Computed values

1. K2PdSe2 in Cmc2_1, no. 36: the study of doping limits (r2SCAN+rVV10, against HSE06's band edges) n-type doping limit below the conduction-band bottom -0.11 eV, p-type doping limit above the valence-band top -0.54 eV
2. Rb5Al4Si4 in Cmmm, no. 65: DFT-PBEsol net moment 0.00 μB/atom